Calculated properties

Within HSE06, Bi14MoO24 (P1) is found to have a computed minimum direct energy gap of 3.86 eV and a computed band gap including spin-orbit coupling of 3.47 eV.
CuCdAlTe3 (C2221) was studied in r2SCAN+rVV10, where its conduction-band density of states effective mass equals 0.12 m_0, its density of states effective mass of holes mdh equals 1.60 m_0, its minimum CB to CB+1 separation ΔE_min around the CBM equals 0.46 eV, its smallest principal value of the conduction-band effective mass tensor equals 0.13 m_0, its m*e along the heaviest axis equals 0.14 m_0 and its energy of the lowest opposite-spin conduction state above the conduction band minimum equals 0.00 eV.